{"formula": "La2Sn5", "sg": "P2/m", "case": "N_i^{0} defect, 28-atom host supercell, La-rich regime", "xc": "MACE-MPA-0 (machine-learned potential)", "E_f [eV]": -0.41}
{"formula": "NaLi2AcP2", "sg": "P-3m1", "case": "neutral H interstitial, 54-atom cell, from the pure elements", "xc": "r²SCAN+rVV10", "E_f [eV]": 0.97}
{"formula": "BaPbZr2O6", "sg": "Cm", "case": "H_i^{0} defect, 30-atom supercell, referenced to the pure elements", "xc": "DFT (PBEsol)", "E_f [eV]": 1.26}
{"formula": "AgBiTe2", "sg": "R-3m", "case": "V_Te^{0} defect, 28-atom supercell, referenced to the pure elements", "xc": "DFT (PBEsol)", "E_f [eV]": 1.57}
{"formula": "MoPt6Pd", "sg": "P4/mmm", "case": "neutral Pd-on-Mo antisite, 32-atom cell, from the pure elements", "xc": "SevenNet-0 (machine-learned potential)", "E_f [eV]": 1.24}
{"formula": "Mg8Bi", "sg": "I4/mmm", "case": "V_Bi^{0} defect, 72-atom host supercell, Mg-rich regime", "xc": "optB86b-vdW", "remark": "doubtful: it includes the strain energy of another functional's geometry", "E_f [eV]": 1.17}
{"formula": "Ca2MgAu4Ga3", "sg": "P-4m2", "case": "neutral Au-on-Ga antisite (4-fold site), 30-atom cell, from the pure elements", "xc": "DFT-LDA", "remark": "doubtful: it includes the strain energy of another functional's geometry", "E_f [eV]": 0.13}
{"formula": "Zr3C2S", "sg": "P63/mmc", "case": "neutral S-on-C antisite, 48-atom cell, from the pure elements", "xc": "DFT (PBEsol)", "E_f [eV]": -0.18}